DFT results

* YAgTe2 [P-3m1, No. 164]: r2SCAN+rVV10 V/N 30.8 A^3/atom
* Nd4PoTe5 [Pmc21, No. 26]: r2SCAN+rVV10 V/N 32.9 A^3/atom
* Bi2Ge2O7 [C2/m]: a search for surface states (r2SCAN) (remark: may differ on a face or cut of like energy) computed intrusion of empty surface bands into the bulk gap 0.00 eV, computed band gap narrowing due to occupied surface states 0.00 eV, computed total in-gap energy width of surface states 0.00 eV
* Ca2Ni3O8 [C2/m]: r2SCAN+U+rVV10 mean surface energy of the equilibrium morphology 1.46 J/m², proportion of the equilibrium particle surface occupied by the dominant facet type 39 %, Wulff shape flatness 1.04, equilibrium crystal shape (ECS) elongation 1.21, equilibrium crystal shape (ECS) sphericity Ψ 0.92, E_f of a 5 nm nanoparticle -1.451 eV atom⁻¹